* gas-phase dissociative electron attachment e⁻ + LaCl2(OMe) → LaCl(OMe)⁻ + Cl: PBE0-D3(BJ)//ωB97X-D3(BJ) (remark: not checked against measurements) thermochemical threshold Eth(0 K) 4.41 eV
* aqueous cleavage of the B-N bond of B(OH)2-NHB(NH2)2 (a cluster model of boron nitride) by HF, 3 additional explicit water molecules, 1 M etchant, associative mechanism: ωB97M-V/SMD//B3LYP-D4 (remark: this method missed its lab check) ΔE‡_elec(gas) contribution to ΔG‡ (25 °C) 19.9 kJ mol⁻¹, solvation contribution to the Gibbs free energy of activation (implicit solvent, 25 °C) -25.1 kJ mol⁻¹, ΔZPVE term in ΔG‡ (25 °C) 13.7 kJ mol⁻¹, thermal contribution to the activation enthalpy (excluding zero-point energy) at 25 °C -0.9 kJ mol⁻¹, -TΔS term in the Gibbs free energy barrier at 25 °C 51.9 kJ mol⁻¹
* Ru(0001) (clean surface), surface Ru atom (bonded to H and 9 Ru; level with the adsorbate-free surface's top heavy atom; one of 6 alike) beside the adsorbed product of the step SiH3* → SiH2* + H* (earlier: SiH4 dissociates at its bond to H), adsorption density 0.99 nm⁻²: r2SCAN on r2SCAN+rVV10 geometries (remark: the product may have lower forms) ground-state partial charge on Ru from Bader analysis 0.02 e, atoms-in-molecules (AIM) charge on Ru with the core vacancy present and its charge counted -0.26 e
* an O vacancy near the interface of amorphous Al2O3 on β-Ga2O3(-201), 1.4 Å into the amorphous Al2O3 from interface 1, total charge +1, reaction: H in the O vacancy → the vacancy + H on a nearby anion: HISS (remark: one path at one site in one model; the products have a lower arrangement; not checked against measurements) backward barrier 1.05 eV, energy of the final state relative to the initial state 2.00 eV
* decomposition of adsorbed Ta(NH2)F to adsorbed Ta(NH2) and adsorbed F on the nitrogen-terminated (10-11) face of ε-TaN: rev-vdW-DF2 (remark: this method puts whole depositions too far uphill) ΔE_rxn (species adsorbed separately) 0.39 eV
* NiAl(110) bearing 1.1 Cl per nm² on the terrace, etch step *Al + *Cl → AlCl(g) (the Al is an adatom, and takes Cl from the terrace), simulation cell with a 0.92 nm² cross-section parallel to the surface: r2SCAN+rVV10 (remark: not checked against measurements) ΔE_rxn including desorption of the products 1.64 eV, ΔE_rxn (to adsorbed products) -1.23 eV, E_des of the gaseous product 2.86 eV
* Al substituting for Si at the coincidence interface of Si-terminated CoSi2(111) with Ru(0001), one solute atom per 0.86 nm², matched at 7:13 surface cells, rotated by 5.2°, Ru strained by 2% and 2%: DFT (PBEsol) (remark: the same calculation in r2SCAN missed its lab check; an idealized interface, with no sites tried inside the Ru; the conductor would break within itself first) free-surface minus interface segregation energy per solute atom (Rice-Wang, negative = embrittling), with the solute on the CoSi2 fracture surface 0.24 eV
* SrCu2Si2 in I4/mmm, monocrystalline with (110) top facet, current flow along [1-11], zero surface specularity: r2SCAN + a Boltzmann size-effect model (remark: not checked against measurements; its bulk resistivity comes from a calculation that missed its lab check) 295 K resistivity of a 5 nm-thick film 17.9 μΩ·cm, 295 K resistivity of a 10 nm-thick film 13.4 μΩ·cm, 295 K resistivity of a 20 nm-thick film 11.0 μΩ·cm
* gaseous InMe2(OH2), name: aquadimethylindium: ωB97X-D3(BJ) center–ligand internuclear distance R(In–C) 2.197 Å, internuclear separation R(In–O) 2.628 Å, C-In-C bond angle 118 degrees, minimum C-In-O angle 86 degrees, largest C–In–O bond angle 87 degrees
* InP, Al replacing In (AlIn), 1e20 neutral defects per cm³ at 300 K, in the relaxation time approximation: r2SCAN + T-matrix and Boltzmann transport (remark: this method missed its lab check) cut-off frequency below which phonon modes account for 50% of the lattice heat conduction 1.3 THz, cutoff phonon mean free path for 50% accumulation of κ_lat 500 nm
* dissociation of adsorbed TaHCl4 into TaCl4* and H* on Al-terminated Al3Ta(110): rev-vdW-DF2 length of the breaking Ta-H bond in the transition state 2.40 Å, magnitude of the imaginary frequency at the transition state in the rigid-slab approximation 511 cm^-1, net Bader charge of the adsorbate at the transition state -2.36 e, ZPE correction to the forward barrier -0.04 eV
* gas-phase reaction AsH2(nPr) → AsH3 + propene: PBE0-D3(BJ) absolute value of the TS imaginary frequency 1082 cm^-1, C-H distance of the breaking bond at the TS 1.348 Å, As-C distance of the breaking bond at the TS 2.667 Å, RTS(As-H) for bond formation 1.795 Å
* reaction MoHCp(CO)3* + O* → MoHCp(CO)2* + CO2* on Mo(110): optB88-vdW//rev-vdW-DF2 (remark: this method puts whole depositions too far uphill) ΔE_rxn (species adsorbed separately) 0.91 eV
* thermally driven atomic layer deposition of Ni2Si via consecutive Ni(CO)4, SiH4 and H2 doses on (100)-oriented, nickel-terminated δ-Ni2Si (unit cell with b < a < c), doses: 10 Pa for 2 s then 100 Pa for 10 s then 100 Pa for 10 s, with 5 s purges: a mean-field microkinetic model on optB88-vdW//rev-vdW-DF2 (worse than guessing on published processes) (remark: this model missed its lab check; growth from the precursor alone may be false; the model has no sink for the precursor's carbon, so any that stays limits growth; saturation is unsure, as dense layers rebuild the surface; unlimited, CVD-like growth from an endless supply of gas, off the film's composition, with solid C favoured) net growth per cycle (GPC) of Ni at 400 °C 160000 atoms/nm², net growth per cycle (GPC) of Si at 400 °C 310000 atoms/nm²
* a Ge dangling bond (backed by two Ge and one O) near the interface of GeO2 on Ge(001), 0.9 Å into the Ge from interface 1, total charge +1, reaction: Ge-H + H in a bond of the channel → bare Ge + H2: HSE06 hybrid DFT (remark: one path at one site in one model; more than one step, with one saddle converged; not checked against measurements) forward activation energy 1.25 eV, backward barrier 1.20 eV
* the gas-phase ligand exchange RhCl(CO)2 + SiH3N(CH3)2 → Rh(N(CH3)2)(CO)2 + SiH3Cl: ωB97X-D3(BJ) R_Rh–Cl (reacting bond in reactant 1) 2.24 Å, Mayer bond order of the first reactant's reacting rhodium–chlorine bond 0.84, Hirshfeld charge of Rh in the first reactant 0.27 e, separation between the Si and N atoms of the second reactant's reacting bond 1.72 Å, MBO of the reacting Si–N bond in reactant 2 1.11, Hirshfeld charge of the silicon atom in the second reactant 0.34 e
* amorphous multicomponent oxide with In, Ga and Zn cations in a mole ratio of 1:3:6, Zn atom (bonded to 4 O; 3.68 Å from the defect) at an O vacancy (charge +2; the missing O was bonded to 1 Ga and 3 Zn; nearest metals Zn at 2.1 Å, Ga at 2.3 Å, Zn at 2.5 Å, Zn at 2.6 Å and Zn at 3.1 Å): HSE06 on r2SCAN geometries (remark: such values missed their lab check; a learned potential made the glass; includes a lasting rearrangement of the glass) ⁶⁷Zn C_Q 37.1 MHz
* Al2Lu in Fd-3m, random distribution of lutetium vacancies, c = 5.9/100 per lattice site, or 18% relative to Lu sites only: r2SCAN on PBEsol geometries N(EF) 0.45 states/(eV atom)
* bond scission of adsorbed CH3CH2CHC that gives CH2CH2CHC* and H* on iridium (211): rev-vdW-DF2 length of the breaking C-H bond in the transition state 1.52 Å, magnitude of the imaginary frequency at the transition state in the rigid-slab approximation 861 cm^-1, net Bader charge of the adsorbate at the transition state -0.28 e, ZPE correction to the forward barrier -0.11 eV
* amorphous InGaZnO4 with 6.9 OH per nm², C atom (bonded to 3 H and Al; C-Al 1.95 Å) of intact adsorbed AlMe2Cl, coverage 0.86 per nm²: HSE06 ΔSCF on r2SCAN+rVV10 geometries (remark: its lab check passed, but had no case like this; one small patch, and a learned potential made the glass; the surface is metastable, as it has a lower form; a bond of the surface opens) C 1s core ionization energy (relative to the vacuum level of the surface with no adsorbate, calibrated using one experimental peak) 288.24 eV
* elementary step AlH2* + CuI* → AlH2I* + Cu* on Al-terminated θ-CuAl2(001): rev-vdW-DF2 (remark: the surface itself rearranges) length of the breaking Cu-I bond in the transition state 3.26 Å, r(Al···I) of the newly forming bond in the transition structure 3.56 Å, magnitude of the imaginary frequency at the transition state in the rigid-slab approximation 26 cm^-1, ZPE correction to the forward barrier 0.01 eV
* alpha-Al2O3 in R-3c, Hf on Al's site: HSE06 hybrid DFT dNN(Hf–O) at q = +1 1.98 Å, displacement of Hf from the lattice site in charge state +1 0.12 Å, dNN(Hf–O) at q = 0 2.01 Å, displacement of Hf from the lattice site in charge state 0 0.16 Å, dNN(Hf–O) at q = -1 2.02 Å, displacement of Hf from the lattice site in charge state -1 0.26 Å
* interstitial H near the a-Al2O3/a-InGa3Zn2O8 interface, distance to interface 2 = 0.1 Å, in a-InGa3Zn2O8, CN(O) = 1 at q = +1, CN(Ga) = 1 and CN(In) = 1 at q = -1: HSE06 hybrid DFT (remark: one site in one model) total spin magnetic moment (q = +1) 0.00 Bohr magnetons, H–O bond length, the shortest bond of the H atom, in charge state +1 0.965 Å, IAO charge of the H atom, charge state +1 0.37 e
* H_i defect in amorphous In-Zn oxide, cation ratio In:Zn = 2:1, sample #6, 168 atoms: HISS (remark: a learned potential made the glass; the activation energy is too high, to judge by measurements) minimax barrier for long-range diffusion starting at the lowest-energy site, charge state +1 1.17 eV
* the reaction TiBr* + H* → Ti* + HBr* on Al-terminated γ-TiAl(110): RPBE//rev-vdW-DF2 (remark: only an estimate, as no saddle converged; the top lies below the separated reactants or products) reaction barrier referenced to the separately adsorbed reactants 2.41 eV
* 180° DW on (21-30) in wurtzite-type Al0.583Ga0.417N, kinked IDB*, kink spacing 2½ cells, migrating by kink motion, single random configuration of 216 sites: PBEsol on r2SCAN+rVV10 geometries (remark: not checked against measurements) domain wall formation energy (DWE) 325 mJ/m²
* unsupported 3-cation-layer HfO2 (111) slab cleaved from the cubic Fm-3m phase, clean surface, symmetry-constrained: r2SCAN+rVV10 (remark: not checked against measurements; keeps its phase only while its symmetry is held; the k-mesh can miss a band edge) mean electron affinity χ of the two faces, referenced to the bulk conduction band minimum 2.85 eV
* Si(100)-(2×1) slab fully H-capped at the dimers, one H per dimer atom, etch step (*Si)2Si(OH)2 + H2O(g) → (*Si)Si(OH)3 + *SiH (H2O breaking the Si-Si back bond; once the site has reacted with 1 H2O), simulation cell with a 1.18 nm² cross-section parallel to the surface: rev-vdW-DF2//r2SCAN+rVV10 (remark: not checked against measurements) initial-state adsorption energy E_ads (negative values indicate binding) -0.46 eV, reaction energy ΔEr from the isolated reactants to the product -0.77 eV
* amorphous Ga-Zn oxide (Ga:Zn = 1:2), O atom (bonded to 2 Ga and 1 Zn; 2.84 Å from the defect) at an O vacancy holding one H (charge -1; as H on metal; the missing O was bonded to 2 Ga and 2 Zn; nearest metals Ga at 1.8 Å, Zn at 2.6 Å, Zn at 2.8 Å, Zn at 3.3 Å and Zn at 3.4 Å): HSE06 on r2SCAN geometries (remark: such values missed their lab check; a learned potential made the glass; metals trap two of the electrons, and in HSE06 such forms are almost never as stable as charge +1; includes a lasting rearrangement of the glass) ¹⁷O quadrupolar coupling constant C_Q 5.26 MHz
* the second transition state in the aqueous cleavage of the Si-O bond of Si(NH2)3-OSiH3 (a cluster model of silicon oxynitride) by F⁻, 3 further explicit waters, etchant at 1 mol/L, associative path; at this point: Si-O breaks: ωB97M-V/SMD//B3LYP-D4 Si-O WBO (bond to leaving group) 0.10, intrinsic atomic orbital partial charge on the central silicon atom 1.84 e, q_IAO(leaving O) -1.06 e
* second transition state in the aqueous cleavage of the Si-Si bond of SiH2-SiH2 in the ring SiH2(SiH2)3 (a cluster model of amorphous silicon) by OH⁻, 3 further explicit waters, etchant at 1 mol/L, direct path with no adduct; at this point: H transfer: B3LYP-D4/C-PCM Si–Si distance to the leaving group 3.915 Å, imag. freq. (abs. value) 1116 cm^-1
* YGa6 in P4/nbm, r²SCAN geometry: r2SCAN meta-GGA mean Fermi velocity vF 10.9 ×10⁵ m/s